DFT results

compound  space group  theory  volume [Å³ per atom]
hexagonal YGaAlN₃  P6₃mc  DFT (PBEsol)  13.1
tetragonal SiGe₇  I4̄2m  GFN1-xTB (tight binding)  24.0
monoclinic MgBi₂F₈  C2/m  HSE06+D3(BJ)  14.1
monoclinic ZnCd₃S₂Se₂  Cm  rev-vdW-DF2  26.3
tetragonal Co₅NiAl₂  I4/mmm  MEAM (force field)  11.8
monoclinic Nb₅Co  P2/m  DFT (r2SCAN)  16.6
orthorhombic HgP₂  Pna2₁  DFT (r2SCAN)  23.1
rhombohedral Zr₂Au₃In₂  R3̄m  DFT (PBEsol)  21.0